Calculated properties

## RbK2Cu3AsP (space group R3m)
r2SCAN results
density: 3.917 g/cm³
average nearest-neighbour interatomic distance: 2.700 angstrom
unit cell dimension a: 5.756 angstrom
lattice parameter c: 20.40 angstrom
mean As–neighbor distance (3 nearest neighbors): 2.341 angstrom
mean P–neighbor distance (3 nearest neighbors): 2.230 angstrom

## Sn6S5Te (space group C2/m)
r2SCAN results
density: 5.309 g/cm³
average nearest-neighbour interatomic distance: 2.794 angstrom
unit cell dimension a: 7.156 angstrom
unit cell dimension b: 12.85 angstrom
lattice parameter c: 7.258 angstrom
conventional unit-cell parameter β: 110.3 deg

## Ti3Cu2Al3 (space group P3m1)
r2SCAN results
density: 4.646 g/cm³
average nearest-neighbour interatomic distance: 2.547 angstrom
unit cell dimension a: 4.282 angstrom
lattice parameter c: 7.917 angstrom
mean distance between the Ti site and its first-shell neighbors: 2.852 angstrom

## CoAl (space group P6/mmm)
r2SCAN results
density: 5.027 g/cm³
average nearest-neighbour interatomic distance: 2.460 angstrom
unit cell dimension a: 4.880 angstrom
lattice parameter c: 4.129 angstrom
Co-site bond length averaged over the 10 nearest neighbours: 2.464 angstrom
experimental value: CoAl (Pm-3m): density 6.07 g/cm³ (pycnometric)

## Zr<sub>2</sub>CSb (space group P6<sub>3</sub>/mmc)
r2SCAN results
density: 7.277 g/cm³
average nearest-neighbour interatomic distance: 2.510 angstrom
unit cell dimension a: 3.461 angstrom
lattice parameter c: 13.91 angstrom
Zr-site bond length averaged over the 3 nearest neighbours: 2.341 angstrom

## Li2O (space group Fm-3m), -1.5% biaxial strain in the (110) plane
PBEsol results
density: 2.107 g/cm³
average nearest-neighbour interatomic distance: 1.957 angstrom
distance from oxygen to the closest atom in its first coordination shell: 1.957 angstrom
longest O bond length in the first coordination shell: 1.984 angstrom
out-of-plane strain ε<sub>⊥</sub> for the (110) orientation: 0.684 %
experimental value: unstrained Li2O (Fm-3m): density 2 g/cm³ (293 K)

## Na4In2PSb (space group Amm2)
r2SCAN results
density: 3.764 g/cm³
average nearest-neighbour interatomic distance: 3.024 angstrom
unit cell dimension a: 5.620 angstrom
unit cell dimension b: 8.986 angstrom
lattice parameter c: 8.288 angstrom
In-site bond length averaged over the 4 nearest neighbours: 2.887 angstrom

## Sc<sub>2</sub>CF<sub>2</sub> (space group P-3m1)
r2SCAN results
density: 3.700 g/cm³
average nearest-neighbour interatomic distance: 2.213 angstrom
unit cell dimension a: 3.291 angstrom
lattice parameter c: 6.694 angstrom
Sc-site bond length averaged over the 7 nearest neighbours: 2.357 angstrom

## InYLaGe (space group Amm2)
r2SCAN results
density: 6.191 g/cm³
average nearest-neighbour interatomic distance: 2.968 angstrom
mean In–neighbor distance (2 nearest neighbors): 2.803 angstrom

## PtY<sub>2</sub>Si (space group Amm2)
r2SCAN results
density: 7.455 g/cm³
average nearest-neighbour interatomic distance: 2.805 angstrom
unit cell dimension a: 4.167 angstrom
unit cell dimension b: 3.987 angstrom
lattice parameter c: 10.75 angstrom
Pt-site bond length averaged over the 2 nearest neighbours: 2.644 angstrom

## AlGaSc<sub>4</sub>N<sub>6</sub> (space group Amm2)
HSE06 results
density: 4.710 g/cm³
average nearest-neighbour interatomic distance: 2.127 angstrom
unit cell dimension a: 4.409 angstrom
unit cell dimension b: 4.397 angstrom
lattice parameter c: 13.12 angstrom
Ga-site bond length averaged over the 6 nearest neighbours: 2.207 angstrom

## VZnAgS<sub>4</sub> (space group I-4)
PBEsol results
density: 3.830 g/cm³
average nearest-neighbour interatomic distance: 2.223 angstrom
unit cell dimension a: 5.517 angstrom
lattice parameter c: 10.04 angstrom
mean S–neighbor distance (2 nearest neighbors): 2.233 angstrom